double perovskite Cs2BiCuCl6 [Fm-3m] / r²SCAN / non-SOC r2SCAN band gap 1.18 eV
C-type Yb$_{2}$O$_{3}$ / r²SCAN / occupation n_5d per Yb atom 1.2 / barycentre of the filled part of the Yb 5d band referenced to the valence band edge E$_{v}$ -3.09 eV / occupation n_4f per Yb atom 13.1 / barycentre of the filled part of the Yb 4f band referenced to the valence band edge E$_{v}$ -1.40 eV / occupation n_2p per O atom 4.9 / barycentre of the filled part of the O 2p band referenced to the valence band edge E$_{v}$ -2.54 eV
ZrK$_{2}$Cl$_{4}$F$_{2}$ [C2/m, #12] / r²SCAN+rVV10 / m$_{h}$* along b 1.0 m_0 / c-axis hole effective mass 1.4 m_0 / m$_{h}$* (⊥ bc plane) 12 m_0
Ba2SrAs2 [P21/c] / r²SCAN+rVV10 shifted to the HSE06 gap / RI (long-wavelength limit) 2.74 / electronic contribution to the dielectric constant 7.51 / optical constant n at 589 nm 3.58 / long-wavelength birefringence 0.073 / refractive-index anisotropy at 589 nm 0.113 / direct-transition absorption onset at α = 1 × 10⁴ cm⁻¹ 1.97 eV
AgPtPdFe [P4mm, #99] / r²SCAN / shortest Fe–Pt bond length 2.59 Å / shortest Fe–Pd bond length 2.61 Å / shortest Pd–Ag bond length 2.86 Å
SrMg4Sn3 [P4/mmm] / r²SCAN / enthalpy of formation -0.4 eV/atom
PaGdO$_{4}$ [R-3m, #166] / r²SCAN / mean Gd Bader volume 14.0 Å³ / mean Pa Bader volume 14.8 Å³ / mean O Bader volume 12.7 Å³
CH$_{6}$BeCl$_{3}$P [Pc, #7] / r²SCAN+rVV10 / m$_{e}$* 0.93 m_0
SnBaTe$_{2}$ [P4/mmm, #123] / r²SCAN+rVV10 / mean Ba Bader volume 27.5 Å³ / mean Sn Bader volume 30.3 Å³ / mean Te Bader volume 47.1 Å³
C$_{7}$H$_{9}$N$_{3}$O [P2$_{1}$/c, #14] / HSE06 / calculated minimum direct band gap 3.88 eV / calculated band gap in the presence of spin-orbit coupling 3.70 eV
GaAu$_{2}$Cu$_{2}$ [C2/c, #15] / r²SCAN / enthalpy of formation -0.1 eV/atom
GaCa$_{5}$Cl$_{5}$ [C2/m, #12] / r²SCAN+rVV10 / splitting of the top two valence bands 0.10 eV